Calculations on tetragonal InGa2AlP4 in P-4m2 (+0.5% biaxial strain in the (001) plane) with PBEsol on HSE06 bands + SOC (remark: doubtful) yield an isotropically averaged hole mobility (T = 300 K) of 162.4 cm2/V·s, an average hole drift mobility in the plane of strain at 300 K of 172.0 cm2/V·s and a hole mobility perpendicular to the strained plane at 300 K of 143.2 cm2/V·s.
With PBEsol on HSE06 bands + SOC, we obtain for orthorhombic B3NP2 in Imm2 (-1.5% uniaxial strain along [010]) (remark: doubtful) an isotropically averaged hole mobility (T = 300 K) of 728.1 cm2/V·s and an average hole mobility perpendicular to the stress at 300 K of 1017 cm2/V·s.
Calculations on tetragonal Ti2Pt2GeSi in P-4m2 (+1.2% biaxial strain in the (001) plane) with PBEsol on HSE06 bands + SOC (remark: doubtful: the result may have an error that comes from the set-up or the analysis) yield an isotropically averaged hole mobility (T = 300 K) of 98.01 cm2/V·s, an average hole drift mobility in the plane of strain at 300 K of 92.69 cm2/V·s and a hole mobility perpendicular to the strained plane at 300 K of 108.7 cm2/V·s.
Calculations on tetragonal PbTiO3 in P4mm (-0.75% uniaxial strain along [110]) with PBEsol on HSE06 bands + SOC yield an isotropically averaged hole mobility (T = 300 K) of 59.40 cm2/V·s, a 300 K mobility of holes in the loading direction of 73.63 cm2/V·s and an average hole mobility perpendicular to the stress at 300 K of 52.28 cm2/V·s.
With PBEsol on HSE06 bands + SOC, we obtain for rhombohedral SiGe in R-3m (-0.75% biaxial strain in the (0001) plane) (remark: doubtful) an isotropically averaged hole mobility (T = 300 K) of 4515 cm2/V·s, an average hole drift mobility in the plane of strain at 300 K of 6245 cm2/V·s and a hole mobility perpendicular to the strained plane at 300 K of 1055 cm2/V·s.
When unstrained SnS (orthorhombic, distorted NaCl, Pnma) is measured, the hole mobility is 90 cm²/(V s) (300 K). Calculations on alpha-SnS in Pnma (+3% biaxial strain in the (100) plane) with PBEsol on HSE06 bands + SOC (remark: doubtful) yield an isotropically averaged hole mobility (T = 300 K) of 24.06 cm2/V·s.
With PBEsol on HSE06 bands + SOC, we obtain for monoclinic AlB3P4 in Cm (+0.8% biaxial strain in the (010) plane) (remark: doubtful) an isotropically averaged hole mobility (T = 300 K) of 747.8 cm2/V·s, an average hole drift mobility in the plane of strain at 300 K of 333.4 cm2/V·s and a hole mobility perpendicular to the strained plane at 300 K of 1577 cm2/V·s.
With PBEsol on HSE06 bands + SOC, we obtain for 3R-molybdenum(IV) telluride (at 6 GPa) an isotropically averaged hole mobility (T = 300 K) of 28.11 cm2/V·s, a μh (⊥ c, 300 K) of 38.72 cm2/V·s and a 300 K hole mobility along the crystallographic c axis of 6.909 cm2/V·s.